CdTe (space group Pnma), (001) surface, 15.3 Å film by TPSS (remark: doubtful: it includes the strain energy of another functional's geometry) => surface energy γ 0.08 J/m²
Sc₂Ni₂Zn(010) (space group Immm, orthorhombic), 10.2 Å film by mBEEF (remark: doubtful: it includes the strain energy of another functional's geometry) => surface energy γ 1.71 J/m²
Sc₄Zr(110) (space group I4/m, tetragonal), 5.1 Å film by DFT-HSE06 (remark: doubtful: it includes the strain energy of another functional's geometry) => surface energy γ 1.38 J/m²
Ca₂ZnNAs(100) (space group P2₁/m, monoclinic), 6.3 Å film by DFT-PBEsol => surface energy γ 0.76 J/m²
LaIr₄Ge₆(001) (space group I4̄2m, tetragonal), 13.4 Å film by r2SCAN+SOC => surface energy γ 1.20 J/m²
Ca3TaN3 (space group Cmcm), (001) surface, 5.1 Å film by DFT-r2SCAN => surface energy γ 0.79 J/m²
TaMoSi(100) (space group Pnma, orthorhombic), 6.8 Å film by DFT-PBEsol => surface energy γ 3.27 J/m²
tribarium tungstate(010) (space group C2/m, monoclinic), 9.1 Å film by HSE12 (remark: doubtful: it includes the strain energy of another functional's geometry) => surface energy γ 0.87 J/m²
MgPdGa(101̄0) (space group P6̄2m, hexagonal), 21.3 Å film by DFT-r2SCAN => surface energy γ 1.12 J/m²
Sc2InAlN4 (space group P4/mmm), (110) surface, 11.1 Å film by MACE-MPA-0+D3(BJ) (machine-learned potential) => surface energy γ 1.37 J/m²
Zr4NS (space group I41md), (100) surface, 7.9 Å film by DFT-HSE06 (remark: doubtful: it includes the strain energy of another functional's geometry) => surface energy γ 1.65 J/m²
MnCo₄Ni₈(100) (space group C2/m, monoclinic), 11.7 Å film by DFT-HSE06 (remark: doubtful: it includes the strain energy of another functional's geometry) => surface energy γ 1.85 J/m²
IrRh8 (space group I4/mmm), (001) surface, 5.7 Å film by DFT-HSE06 (remark: doubtful: it includes the strain energy of another functional's geometry) => surface energy γ 2.73 J/m²
CoNi₂(001) (space group I4₁/amd, tetragonal), 15.5 Å film by DFT-r2SCAN => surface energy γ 2.51 J/m²
TaCo₂B₄(100) (space group Immm, orthorhombic), 7.6 Å film by PET-OMat-S (machine-learned potential) => surface energy γ 3.06 J/m²
ScSeS(100) (space group P2₁, monoclinic), 11.0 Å film by WC (remark: doubtful: it includes the strain energy of another functional's geometry) => surface energy γ 0.70 J/m²
CsRb2MgBr5 (space group Immm), (100) surface, 10.5 Å film by DFT-r2SCAN => surface energy γ 0.18 J/m²
In₂Ga₂AlAs₅(100) (space group I4̄m2, tetragonal), 6.2 Å film by DFT (LDA) (remark: doubtful: it includes the strain energy of another functional's geometry) => surface energy γ 0.80 J/m²
Hf₃Nb₂C₃N₂(001) (space group I4/mmm, tetragonal), 11.3 Å film by MACE-MPA-0 (machine-learned potential) => surface energy γ 2.59 J/m²
BaPdO₃(100) (space group C2/m, monoclinic), 19.5 Å film by DFT-r2SCAN => surface energy γ 0.51 J/m²
bct tin(101) (space group I4/mmm, tetragonal), 10.3 Å film by WC (remark: doubtful: it includes the strain energy of another functional's geometry) => surface energy γ 0.48 J/m²; vs expt.: Sn (I41/amd): mean surface energy = 0.685 J/m² (at the melting point)
Ti₂Ni₂AlBi(110) (space group I4̄2d, tetragonal), 8.3 Å film by MACE-MPA-0 (machine-learned potential) => surface energy γ 1.33 J/m²
Ca₂Cu₂Sn(100) (space group C2/c, monoclinic), 14.1 Å film by DFT-HSE06 (remark: doubtful: it includes the strain energy of another functional's geometry) => surface energy γ 0.86 J/m²
Hf4ZrC5 (space group I4/mmm), (110) surface, 6.9 Å film by DFT-PBEsol => surface energy γ 1.97 J/m²
TlCO₂H(001) (space group Pnna, orthorhombic), 8.7 Å film by SevenNet-l3i5 (machine-learned potential) => surface energy γ 0.17 J/m²
Ru3Ir (space group P-6m2), (11-20) surface, 6.7 Å film by vdW-DF-cx (remark: doubtful: it includes the strain energy of another functional's geometry) => surface energy γ 4.13 J/m²
RbSnCl₂I(110) (space group P2₁/m, monoclinic), 9.2 Å film by DFT-r2SCAN => surface energy γ 0.09 J/m²
RuN2 (space group Pnnm), (100) surface, 10.2 Å film by DFT-PBEsol => surface energy γ 2.55 J/m²
K₂MgH₄(001) (space group I4/mmm, tetragonal), 13.4 Å film by PBEsol+D3(BJ) (remark: doubtful: it includes the strain energy of another functional's geometry) => surface energy γ 0.31 J/m²
Hf₂CN(100) (space group P4/nmm, tetragonal), 4.8 Å film by DFT-HSE06 (remark: doubtful: it includes the strain energy of another functional's geometry) => surface energy γ 3.72 J/m²
BaHfSe3 (space group Cmcm), (001) surface, 5.2 Å film by r2SCAN+SOC (remark: doubtful: it includes the strain energy of another functional's geometry) => surface energy γ 0.34 J/m²
MnNi₃(100) (space group I4/mmm, tetragonal), 5.2 Å film by BEEF-vdW (remark: not the ground state; doubtful: it includes the strain energy of another functional's geometry) => surface energy γ 2.03 J/m²